Simulation summary

Formula  Symmetry  System  Functional  Remark  Result
Mo2Se3Te  C2/m  -  rVV10  -  lowest optical phonon at the zone centre (negative if imaginary) 21.95 cm⁻¹
Sn2PtS6  C2/m  sheet, 1 layer  r2SCAN+D3(BJ)-ATM  -  ionization energy 6.63 eV
TlHF₂  -  (100)-oriented slab, approximately 9 Å thick, indexed in the unit cell of the ordered structure  DFT-HSE06  -  theoretical band gap 4.63 eV
AgLaCaTe₃ (010) surface  P2₁/m  8.7 Å thin film  DFT-PBEsol  -  ionization energy 4.87 eV
VMnCoSi  F-43m  (110) surface, 7.9 Å film  optPBE-vdW  -  density of states within about 0.2 eV of the Fermi level 0.755 states/eV per atom; spin polarisation near the Fermi level 0.45 %; largest spin moment on one atom 0.161 μB
Au₄HfSc (010) surface  C2/m  3.5 Å thin film  DFT-PBEsol  -  density of states within about 0.2 eV of the Fermi level 0.811 states/eV per atom
Rh₂Ru  I4/mmm  neutral missing Rh atom, supercell of 27 atoms, under ruthenium-rich conditions  DFT-PBEsol  -  formation energy 2.74 eV
YCoGa  P-62m  (10-10) surface, 11.9 Å film  DFT-HSE06  -  work function 2.94 eV
Ni2AuSn4  R-3m  Mg substituting for Au, 1 in 4  DFT-r2SCAN  -  density of states within about 0.4 eV of the Fermi level 0.355 states/eV per atom
WAlO4  C2/m  Mg substituting for W, 25% Mg  TPSSh  -  net spin moment of the cell 0.000 μB; largest spin moment on one atom 0.003 μB
Ti5WRu4  P4/mmm  -  PET-OMAD-S (machine-learned potential)  without LO-TO splitting  highest zone-center phonon frequency 371 cm-1
L12 Ni3Sn  Pm-3m  As substituting for Sn, 1 in 8  TM  -  substitution energy 0.17 eV